DFT results

O6SbScSr2 (I4/m) (+1.6% equibiaxial strain in (110)) was studied in r2SCAN+rVV10, where its volume equals 13 Å^3/atom.

Within GGA-PBEsol, BeHg3Te4 (beryllium mercury telluride) (I-42m) is found to have a volume of 31 Å^3/atom.

AlIn3NSb3 (Amm2) was studied in PET-MAD-S 1.6 (machine-learned potential), where its volume equals 28 Å^3/atom.

Within r²SCAN, LiAuH2 (R-3m) is found to have a volume of 11 Å^3/atom.

Within DFT-LDA, MgHf2B6 (P6/mmm) is found to have a volume of 9 Å^3/atom.

NaCl-type lanthanum monoxide (-3% equibiaxial strain in (001)) was studied in GGA-PBEsol, where its volume equals 16 Å^3/atom.

RuPt intermetallic (P4/nmm) was studied in SOGGA, where its volume equals 14 Å^3/atom.

Within PET-MAD-S 1.6+D3(BJ) (machine-learned potential), NaZn2AlS4 (sodium zinc aluminum sulfide) (I-42m) is found to have a volume of 21 Å^3/atom.

Cs2CdZrO4 (cesium cadmium zirconium oxide) (I-4) was studied in DFT-LDA, where its volume equals 21 Å^3/atom.

Within DFT-LDA, MgLaPt2P2 (magnesium lanthanum platinum phosphide) (P-3m1) is found to have a volume of 18 Å^3/atom.

HfTiP (P4/nmm) was studied in r2SCAN+SOC, where its volume equals 16 Å^3/atom.

MgCdSeS (Pmm2) (-0.75% biaxial strain in the (001) plane) was studied in HSE03, where its volume equals 20 Å^3/atom.